orthorhombic Zr₂CSi(100) in Pmn2₁, film thickness 6.4 Å by TM (remark: doubtful: it includes the strain energy of another functional's geometry) → surface energy 1.96 J/m²
orthorhombic Mg₂Zn₃Ga₄(110) in Fmmm, film thickness 6.6 Å by BEEF-vdW (remark: doubtful: it includes the strain energy of another functional's geometry) → surface energy 0.61 J/m²
orthorhombic NbW(110) in Amm2, film thickness 8.3 Å by HSE06 (remark: doubtful: it includes the strain energy of another functional's geometry) → surface energy 3.32 J/m²
SrMgZnGe2 in I-4m2, (100) surface, 8.8 Å film by AM05 (remark: doubtful: it includes the strain energy of another functional's geometry) → surface energy 0.97 J/m²
Cu2HgSiS2Se2 in Fmm2, (110) surface, 5.6 Å film by PET-OMAD-S (machine-learned potential) → surface energy 0.35 J/m²
trigonal Pd₂CuIn(112̄0) in P3m1, film thickness 7.3 Å by r2SCAN → surface energy 0.86 J/m²
hexagonal Sc₂AuAl₃(101̄0) in P6₃/mmc, film thickness 9.3 Å by PBEsol → surface energy 1.45 J/m²
hexagonal calcium nitride chloride(112̄0) in P6₃/mmc, film thickness 7.2 Å by r2SCAN → surface energy 0.99 J/m²